At the DFT-PBEsol level, wurtzite CdSe (sheared by +1.12% between the [1-100] and [0001] axes) shows an energy relative to the unstrained cell of 0.142 meV/atom and a shear stress of 0.144 GPa.
According to DFT-PBEsol, Al<sub>4</sub>InN<sub>2</sub>P<sub>3</sub> in R3m (under biaxial strain of +3% in the (10-10) plane, other dimensions fixed) has an energy relative to the unstrained cell of 22.33 meV/atom and a mean in-plane stress, positive in tension of 6.524 GPa.
According to DFT-r2SCAN, Cd<sub>3</sub>Mg<sub>3</sub>Se<sub>2</sub>Te<sub>4</sub> in P3m1 (under biaxial strain of +1% in the (0001) plane, other dimensions fixed) has an energy relative to the unstrained cell of 1.890 meV/atom and a mean in-plane stress, positive in tension of 0.924 GPa.
According to r2SCAN+rVV10, As<sub>7</sub>BGa<sub>5</sub>In in R3m (-3% [0001] uniaxial strain) has an energy relative to the unstrained cell of 9.844 meV/atom and a uniaxial stress, positive in tension of -4.727 GPa.
According to DFT-PBEsol, Rb4HCl2Br in P2/m (+1% uniaxial strain along [100]) has an energy relative to the unstrained cell of 0.170 meV/atom and a uniaxial stress, positive in tension of 0.157 GPa.
At the MEAM (force field) level, L12 Al<sub>3</sub>Ti in Pm-3m (+1% [110] uniaxial strain) shows an energy relative to the unstrained cell of 0.748 meV/atom and a uniaxial stress, positive in tension of 1.440 GPa.
According to GFN1-xTB (tight binding), ST12 Ge (sheared by +2.25% between the [110] and [001] axes) has an energy relative to the unstrained cell of 1.355 meV/atom and a shear stress of 0.862 GPa.
At the DFT (LDA) level, rock-salt CNb in Fm-3m ((110) plane strained biaxially by +2%) (remark: doubtful) shows an energy relative to the unstrained cell of 17.11 meV/atom.